First-principles data

1. indium zinc oxide (amorphous, 1 In per 3 Zn), Zn atom (bonded to 4 O and 1 H; to 4 O without the defect; 2.14 Å from the defect) at an O vacancy holding one H (charge -1; as H on metal; the missing O was bonded to 1 In and 3 Zn; nearest metals Zn at 1.5 Å, Zn at 1.8 Å, In at 2.0 Å, Zn at 2.5 Å and Zn at 3.1 Å): LAK on r2SCAN geometries (remark: such values missed their lab check; a learned potential made the glass; it may ionize in a larger cell; metals trap two of the electrons, and in HSE06 such forms are almost never as stable as charge +1) ⁶⁷Zn C_Q 24.2 MHz